Computed values

| crystal | symmetry | method | EFG tensor eigenvalue Vzz for B [×10²¹ V/m²] | η of the EFG at B | B quadrupolar coupling constant CQ (absolute value) [MHz] | position of the highest-frequency peak in the boron NQR spectrum [MHz] |
|---|---|---|---|---|---|---|
| ScFe4B | P6/mmm | r2SCAN | -0.79 | 0.00 | 0.779 | 0.389 |